Computed values

Calculations on the (N_O–Va_O) defect complex in sinoite (Si2N2O) (energetically preferred configuration in each charge state) with r2SCAN (remark: not checked against measurements) yield a charge-state +1 relaxation volume, Fermi level pinned to the valence band edge of 8.1 Å3, a V_rel (q = +1, E_F = CBM) of 18.7 Å3, a rate of change of the formation energy with equibiaxial tensile strain in (001), charge +1, Fermi level at the top of the valence band of -134 meV/% and a ∂E_form/∂ε for [100] uniaxial loading with free lateral relaxation, tensile strain positive, charge +1, Fermi energy at the VBM of -34 meV/%.
Calculations on the reaction Ir(EtCp)(cod)* → Ir(cod)* + (EtCp)* on Ir(111) precovered with 5.6 CO per nm² (1.61 nm² cell, cod: 1,5-cyclooctadiene) with harmonic transition-state theory on rev-vdW-DF2 (remark: this method missed its lab check on clean surfaces' barriers; the barrier may be too high, as the path starts above the reactants' lowest state; DFT didn't follow the whole path; may be too fast, as any rise to the separated fragments isn't counted) yield a log10(k_f/s⁻¹) at 200 °C of -0.4, a log10(k_f/s⁻¹) at 300 °C of 1.8 and a log10(k_f/s⁻¹) at 400 °C of 3.4.
Calculations on C on O's site next to Y on Zr's site in monoclinic ZrO2 (P21/c) (charge 0, at a 3-fold site of O, C1 symmetry) with r2SCAN yield a C–O bond length at the defect of 1.447 Å and a total magnetic moment (spin contribution) of 1 μB.
With PBEsol, we obtain for the band of the symmetric C-H stretch of CH3 bonded to Si (3 modes per cell) at the reacting site after the step O-H* + SiMe3(NMe2) → O-SiMe3* + HNMe2 on amorphous HfO2 with 6.7 OH/nm² (in-plane cell area of 1.2 nm²) (remark: such values missed their lab check in r2SCAN+rVV10; one small patch, and a learned potential made the glass; the product may have lower forms) an intensity-weighted average harmonic wavenumber of 2935 1/cm.
With rev-vdW-DF2, we obtain for Al(CH3CH(CH2)CH3)2(iPr-amd) adsorbed on Al/Cu-terminated η2-CuAl(001) (axes b < c < a) (iPr-amd: N,N'-diisopropylacetamidinate) (remark: some starts fell apart, so it may be short-lived) a minimum bond length from adsorbed-species carbon to surface aluminum of 2.10 Å, a minimum bond length from adsorbed-species nitrogen to surface aluminum of 2.02 Å, a maximum Al-C bond length within the adsorbate of 2.51 Å, a maximum C-C bond length within the adsorbate of 1.55 Å, a maximum Al-N bond length within the adsorbate of 2.00 Å and a maximum C-N bond length within the adsorbate of 1.58 Å.
With rev-vdW-DF2, we obtain for Al(CH3)3 adsorbed on the mixed aluminum/cobalt-terminated (110) face of CoAl already covered with 6.6 chlorine atoms per square nanometer (in-plane cell area 0.91 nm²) a net charge of the adsorbed species by Bader analysis of 0.02 e, a Δφ on adsorption of 0.29 eV and an upper end of the adsorbate's harmonic vibrational spectrum of 3000 1/cm.
Calculations on in-plane Cu diffusion at the Ir(111)/TiN(111) coincidence interface (N-terminated TiN) (commensurate 16:13 interface supercell, rotated 13.9°, TiN strained 0.8%/0.8%) with PBEsol (remark: the same calculation in r2SCAN missed its lab check; an idealized interface) yield a segregation energy from the energetically most favorable site in bulk iridium (negative if exothermic) of -1.19 eV.
With HSE06, we obtain for Ag on Si's site in beta-Si3N4 (P63/m) (charge -1, spin 1, about Cs symmetry, nucleus: N with 2 Si at 1.64 to 1.66 Å and 1 Ag at 2.02 Å, 2.02 Å from the atom with the most spin, mean of 2 alike) a ¹⁴N isotropic hyperfine coupling constant of 6.30 MHz, a ¹⁴N dipolar HFCC A_dip (A∥ = A_iso + 2A_dip) of 2.74 MHz, a ¹⁴N nuclear quadrupole coupling constant of -1.63 MHz, an electric field gradient asymmetry parameter of 0.54, a N↑ − N↓ in the atom's Voronoi cell of 0.170 electrons and a PAW-sphere s spin population of the atom of 0.006 electrons.
Calculations on an ordered monolayer of the alkyne C12H5F17 (R-C≡CH → RCC* + ½ H2, R = 1H,1H,2H,2H-perfluorodecyl) on bare Al(111) with BEEF-vdW on rev-vdW-DF2 geometries (remark: this kind of calculation missed its lab check) yield a grafting density giving the lowest per-molecule energy (of 2.42, 2.9 and 3.63) of 3.63 molecules/nm².
Calculations on Te on As's site in zinc-blende AlAs (F-43m) (charge +1) with r2SCAN (remark: such values missed their lab check; one k-point can split like atoms by about 0.3 eV) yield an initial-state contribution to the As 3d XPS binding-energy shift from the pristine crystal, averaged over 12 atoms 4.1 Å from the defect centre of 0.35 eV.
With r²SCAN+rVV10//rev-vdW-DF2, we obtain for Si2H6(a) → SiH3SiH2(a) + H(a) on Si-terminated TaSi2(10-12) predosed to a coverage of 7.9 Br atoms/nm² (in-plane cell area 1.53 nm²) (remark: not checked against measurements; the surface itself rearranges; it may split as it lands; an adsorbed state may be short-lived; the layer has a lower arrangement that the search missed; may include a further rebuilding of the surface) a ΔE_rxn (species adsorbed separately) of 0.51 eV.
With r²SCAN ΔSCF on r²SCAN+rVV10 geometries, we obtain for an F atom (bonded to In of the surface; accepting 2 H bonds from O) of reacted HF (split into F (on In) and H (on O)) on OH-terminated bixbyite In2O3(111) with a bridging OH density of 3.4 nm⁻² (surface coverage 0.56 nm⁻²) (remark: its lab check passed, but had no case like this; other products may be lower) a BE(F 1s) relative to E_vac of the surface prior to adsorption (single-line experimental calibration) of 687.82 eV.
With RPBE//rev-vdW-DF2, we obtain for the reaction ScCp3* → ScCp2* + (Cp)* on Al/Sc-terminated Al3Sc(111) precovered with 10.3 Sc per nm² (2.03 nm² cell) (remark: the program warned about an electronic state; only an estimate, as no saddle converged) an apparent activation barrier, referenced to the gas-phase reactant of -0.78 eV.
With DD-r²SCAN, we obtain for the (Al_Zn–Al_Zn) defect complex in cubic ZnS (energetically preferred configuration in each charge state) (remark: the pair may not be bound; not checked against measurements) a transition level (0/+2) above E_v of 3.30 eV, a pressure coefficient of ε(+2/0) − E_V of -19 meV/GPa and a pressure dependence of the (+2/0) level depth below E_C, d(E_C − E_T)/dP of 80 meV/GPa.
With r2SCAN, we obtain for Ga2O3 (#167) (corundum phase, under uniaxial tensile stress in the [10-10] direction) a [-12-10] lateral strain at a longitudinal tensile strain of 12.5% of -6.0 %.
Calculations on polar orthorhombic (Pca21) ZrO2 with Ga on 6.25% of the cation sites and compensating vacancies on 1.56% of the O sites ((001)-oriented film at +1% epitaxial strain, biaxial, one Zr30Ga2O63 special quasirandom structure, uniform switching through the Pbcm phase, oxygen ions passing through the cation planes) with r²SCAN+rVV10 (remark: this method missed its lab check; real films switch at far lower fields) yield an intrinsic switching field from the maximum slope of the energy path, forward of 15.3 MV/cm and an intrinsic coercive field for backward switching, from the steepest slope of the energy path of 13.2 MV/cm.
With r²SCAN+rVV10//rev-vdW-DF2, we obtain for the reaction 2 Ni(EtCp)2(g) + 3 Al(CH3)3(g) → Ni2Al3(s) + 4 cyclo[C(CHCH3)CHCHCHCH](g) + 5/4 C2H4(g) + 13/2 CH4(g) (remark: this method missed its lab check, putting depositions too far uphill) an electronic energy of reaction of -2.29 eV, a Gibbs reaction energy at 200 °C, all gases at 1 bar each of -6.02 eV, a Gibbs reaction energy at 300 °C, all gases at 1 bar each of -6.75 eV and a Gibbs reaction energy at 400 °C, all gases at 1 bar each of -7.46 eV.
With r2SCAN, we obtain for Si_V in VN (#187) a Bader charge on Si of 2.50 e, a Si magnetic moment of 0 μB, a relaxation volume of -0.8 Å3 and a nearest Si–N separation of 2.03 Å.
Calculations on Mo-on-Al substitution near the interface between an amorphous Al2O3 overlayer and a MoS2 monolayer (a-Al2O3 side, 2.9 Å from interface 1, site with 4 O nearest neighbors) with HSE06+D3(BJ) (remark: one site in one model; one charge is only metastable; the glass itself may hold the carrier; this method missed its lab check) yield an E(+3/+2) − E_v, 1L-MoS2 of -0.09 eV, a (+3/+2) defect level below E_C of 1L MoS2 of 2.21 eV, a defect level (+3/+2) above E_V of a-Al2O3 of 0.58 eV and a CTL (+3/+2) depth below the a-Al2O3 CBM of 4.85 eV.
Calculations on the reaction CH3C(C)C(C)CH3* → 2 CH3CC* on Ru/Si-terminated CsCl-type RuSi(110) precovered with 14.4 Si per nm² (in-plane cell area 0.97 nm²) with rev-vdW-DF2 (remark: this method missed its lab check on clean surfaces' barriers; the surface itself rearranges; the barrier may be too low, as DFT didn't follow the whole path) yield a transition-state energy relative to the separately adsorbed products of 2.15 eV and a transition-state energy relative to that on the clean surface, both referenced to the gas phase of 1.29 eV.
Calculations on Fe_B in c-BN (charge 0, spin 5/2, about Td symmetry, nucleus: B with 4 N at 1.54 to 1.57 Å, 5.13 Å from the atom with the most spin, mean of 12 alike) with HSE06 yield a ¹¹B nuclear quadrupole coupling eQV_zz/h of 0.12 MHz, a N↑ − N↓ in the atom's Voronoi cell of 0.001 electrons and a local p-channel spin population (PAW-sphere projection) of 0.001 electrons.
Calculations on B3-type AlN with cation-site occupancies of 8.33% B and 8.33% La (0 GPa, Al40B4La4N48 quasirandom supercell, single configuration) with r²SCAN+rVV10 yield an ECN(N) of 3.3 and an average first-shell bond length of N of 1.835 Å.
Calculations on W_In in ZnGaInO4 (#10) (Ga and Zn ordered in rows, charge +2, spin 1/2, on the In site with 6 O at a mean 2.19 Å, about Ci symmetry, nucleus: In with 6 O at 2.13 to 2.30 Å, 3.34 Å from the atom with the most spin, mean of 2 alike) with HSE06 (remark: sensitive to the k-mesh; the isotropic part lacks core polarization) yield a principal ¹¹⁵In hyperfine coupling constant of smallest magnitude of 39.0 MHz, an indium-115 hyperfine tensor eigenvalue with the second-largest absolute value of 39.3 MHz and a ¹¹⁵In HFC tensor principal value of greatest magnitude of 41.1 MHz.
Calculations on the reaction Zn-O + H2 → Zn-H + H-O of one molecule with one Zn-O bond in glassy Zn2SiO4 (at one 2.01 Å Zn–O bond chosen for a low-energy product, with the attacked Zn bonded to 5 O and the leaving O bonded to 1 Si and 2 Zn at 95° and 140° to the bond) with r²SCAN+rVV10 (remark: this method missed its lab check on reaction energies; a learned potential made the glass; other bonds change too; the search is unsure in glasses with a metal; reducing the cations instead may be far more favourable) yield a ΔG_rxn (25 °C, each gas at 1 bar) of -0.15 eV, a ΔG_rxn (400 °C, each gas at 1 bar) of 0.33 eV and a ΔG_rxn (900 °C, each gas at 1 bar) of 0.98 eV.